With BEEF-vdW, we obtain for Cs3RbIr2Cl2Br10 (Pmm2) a N(E) within ~0.4 eV of E_F of 0.655 states/eV per atom, a spin polarization around the Fermi energy of -38.10 % and a maximum site-projected spin moment of 0.593 Bohr magnetons.
Calculations on ordered CdSe0.5Te0.5 (P-4m2, no. 115) (uniaxial strain ε = +3% along [100]) with DFT (r2SCAN) yield a lattice parameter c of 6.184 Å, a calculated density of 5.556 g/cc, a nearest-neighbor distance averaged over all atoms of 2.725 Å, a minimum first-shell distance around Te of 2.817 Å, a distance from Te to its farthest first-shell neighbor of 2.827 Å and a mean transverse strain ε_trans of -1.080 %.
Calculations on GaScBi2 (Ama2) (on the lattice of GaAlBi2) with DFT (PBEsol) yield a nearest-neighbor distance averaged over all atoms of 2.765 Å and a mean distance d_avg of the 4 nearest atoms from the Sc site of 2.842 Å.
Calculations on SrCa3MgIn3 (R-3m, no. 166) (R-3m-ordered, unlike-pair fraction 25%) with DFT (r2SCAN) yield a ΔE_f of -0.46 eV/atom.